Calculated properties

1. Li₄NpO₅ (I4/m), neutral Hᵢ center, 30-atom host supercell: HISS (remark: doubtful) calculated largest eigenvalue gap in the neighborhood of the Fermi level 3.561 eV
2. Ta₂Pd₉Au (P4/mmm), neutral Pd_Ta center, 24-atom supercell, referenced to the pure elements: rSCAN (remark: doubtful: it includes the strain energy of another functional's geometry) ΔE_f 2.00 eV